a-InGaZnO4 at a low density of 4.75 g/cm³, O atom (bonded to 2 In and 1 Zn; 3.13 Å from the defect) at an O vacancy holding one H (charge -1; as H on metal; the missing O was bonded to 2 In and 1 Zn; nearest metals In at 1.4 Å, In at 2.4 Å, Zn at 2.6 Å, Ga at 3.1 Å and In at 3.7 Å); r²SCAN (remark: such values missed their lab check; a learned potential made the glass; metals trap two of the electrons, and in HSE06 such forms are almost never as stable as charge +1); ¹⁷O C_Q: 4.33 MHz; electric field gradient asymmetry parameter: 0.43